{"formula": "TiFe3O6", "sg": "#1", "case": "transition: Curie", "xc": "r²SCAN+U fit to orders, Monte Carlo", "Curie point from a fit to magnetic orderings [K]": 237}
{"formula": "Mn4O5", "sg": "P2/c", "xc": "r2SCAN", "maximum on-site magnetic moment [μB]": 3.90, "Js [T]": 0.00, "energy by which FM order is favored over the best competing order [meV per magnetic atom]": -98}
{"formula": "SrSiAs2", "sg": "#122", "xc": "r²SCAN+rVV10", "calculated band-gap energy [eV]": 1.09}
{"formula": "Ti2CaO4", "sg": "#63", "case": "no spin", "xc": "r²SCAN+U", "ΔHf [eV per atom]": -3.19}
{"formula": "Rb3Fe2Br2Cl7", "sg": "C2/m", "xc": "r²SCAN+U+rVV10", "calculated smallest direct band-gap energy Eg,dir [eV]": 1.94}
{"formula": "Li6SiS4I2", "sg": "#1", "xc": "diffusion Monte Carlo on cohesion (with LDA's fixed nodes, against r²SCAN)", "diffusion Monte Carlo correction to the cohesive energy [eV per atom]": 0.08}
{"formula": "Sc2InCl5F2", "sg": "C2/m", "xc": "r²SCAN+rVV10", "bulk elastic modulus [GPa]": 19}
{"formula": "Fe3AgNa2O6", "sg": "#166", "xc": "r²SCAN+U", "volume per atom [Å^3/atom]": 11.2}
{"formula": "KF3", "sg": "#140", "xc": "r²SCAN+rVV10", "bulk elastic modulus [GPa]": 30}
{"formula": "AgCsF3", "sg": "#140", "xc": "r2SCAN", "calculated smallest direct band-gap energy Eg,dir [eV]": 0.24}
{"formula": "chromium monoxide", "sg": "#12", "case": "start: HSE06", "xc": "spin-polarised G₀W₀@HSE06 (with PBE+U's spin-orbit coupling added)", "G0W0(HSE06) quasiparticle gap including SOC [eV]": 3.60, "conduction-band-edge exchange splitting ΔEex (G₀W₀/HSE06 + SOC) [eV]": 0.00, "offset of the lowest unoccupied d level above the conduction band edge from HSE06-based G₀W₀ including spin-orbit coupling [eV]": 0.19}
{"formula": "Co2NiPt", "sg": "P4/mmm", "case": "transition: Curie", "xc": "PBE force theorem, Monte Carlo", "Curie temperature TC from force-theorem exchange parameters [K]": 1096}
{"formula": "BaPb2Cl6", "sg": "Pnma", "xc": "HSEsol", "ΔHf [eV per atom]": -1.75}
{"formula": "AgScSe2", "sg": "C2", "xc": "r²SCAN+rVV10", "mass per unit volume [g cm⁻³]": 5.91, "energy above the convex hull of competing phases [meV/atom]": 20, "atomisation energy per atom [eV per atom]": 4.46, "measured": "AgScSe2 (orthorhombic, AgErSe2 type, P212121): density = 5.33 g/cm³ (X-ray density)"}
{"formula": "CdCs2Te4", "sg": "#122", "xc": "r²SCAN+rVV10", "volume per atom [Å^3/atom]": 45.5}
{"formula": "ScNaRb2As2O6", "sg": "#164", "xc": "HSE06", "calculated band-gap energy [eV]": 4.59}